* sapphire (alumina), complex of a Ca substitutional on Al and an O-site vacancy, charge +2, spin 1/2, about C1 symmetry, nucleus: Al with 6 O at 1.83 to 1.97 Å, 1.89 Å from the atom with the most spin: DD-PBE0 on HSE06 geometries ²⁷Al quadrupolar coupling constant -2.38 MHz, spin-up minus spin-down electron count in the atom's Voronoi cell -0.008 electrons